DFT results

We ran r2SCAN+U on Cs3Ag2NpBr9 [P-3m1] and found that its energy of formation is -1.5 eV/atom.
We ran r2SCAN on GaPOSe<sub>3</sub> [P1] and found that its elastic constant (C24) is -0.7 GPa, its elastic constant (C25) is -1.6 GPa, its elastic constant (C26) is -2.4 GPa, its elastic constant (C34) is -5.2 GPa, its elastic constant (C35) is -5.4 GPa and its elastic constant (C36) is 2.4 GPa.
When CuRh2O4 [Fd-3m] is calculated with r2SCAN+U, the absorption of a small sphere in water (400 to 700 nm) is 8.4 μm²/μm³ and the absorption of a small sphere in water (700 to 1350 nm) is 7.0 μm²/μm³.
When 1T-VSeS is calculated with r2SCAN+rVV10, the field gradient Vzz (S) is -2.25 ×10²¹ V/m², the field gradient's asymmetry (S) is 0.00, the quadrupole coupling size (S) is 3.78 MHz and the highest NQR line (S) is 1.89 MHz.